compound & space group & method & electron effective mass [m₀] \\
\hline
FrCs2NbO4 & I-42m & GGA-PBEsol & 0.44 \\